[r2SCAN+D3(BJ)] Mg6InGa5(010) slab (space group No. 12), 12.9 Å thin film (remark: doubtful: it includes the strain energy of another functional's geometry): specific surface energy = 0.9 J m⁻²
[DFT-PBEsol] Cu2GeS3 (space group Imm2), Sn substituting for Ge, 1 in 5: mean density of states in a window of roughly ±0.4 eV centred on EF = 0.135 states/eV per atom